Calculated properties

## InGaZnO₄ with an amorphous structure, O atom (bonded to 2 In and 1 Ga; to 2 In, 1 Ga and 1 Zn without the defect; 2.03 Å from the defect) at an O vacancy (charge +2; the missing O was bonded to 3 In and 1 Ga; nearest metals Ga at 2.2 Å, In at 2.2 Å, In at 2.3 Å, In at 2.6 Å and Ga at 3.4 Å)
LAK on r²SCAN geometries results
remark: such values missed their lab check; a learned potential made the glass
oxygen-17 quadrupolar coupling C_Q: 5.89 MHz